Simulation summary

Mg3Zn3S5Se (#156) by AK13 => mean electronic relative permittivity 4.043, long-wavelength refractive index (mean over directions) 2.011, birefringence (extraordinary less ordinary index) -0.047
GaGeO3 (#162), under uniaxial strain of -3.6% in the [11-20] direction, other dimensions fixed by r2SCAN => lowest optical phonon at the zone centre (negative if imaginary) 147.8 cm⁻¹, mean electronic relative permittivity 3.649, long-wavelength refractive index (mean over directions) 1.910
CsRb2MgBr5 (#71) by HSE06 => computed smallest direct gap 4.995 eV
Ba3SrAg4Se6 (#8) by r2SCAN => lowest optical phonon at the zone centre (negative if imaginary) 36.12 cm⁻¹
TiPt4 (#87) by r2SCAN => volume 15.2 Å³ per atom
Sc4Mo4Sn3Ge (#107) by r2SCAN+SOC => volume 19.6 Å³ per atom
SrRu2O6 (#162), -1.6% (10-10) biaxial strain by PBEsol => volume 13.2 Å³ per atom
Cs2PbF2Cl2 (#139) by PBEsol => hole mass (harmonic mean over directions) 0.652 m_e, shear modulus (Hill average) 10.88 GPa, Young's modulus (Hill average) 28.37 GPa, elastic constant C11 58.07 GPa, elastic constant C12 20.37 GPa